Calculated properties

formula	space group	case	theory	mean lattice thermal conductivity in grains of 1000 nm at 300 K by the Boltzmann equation in a learned potential [W/(m K)]
hexagonal CuRhO2	P6_3/mmc, hexagonal	temperature: 300, grain: 1000	Boltzmann equation in PET-MAD, on a structure that the potential relaxed and DFT didn't	47.95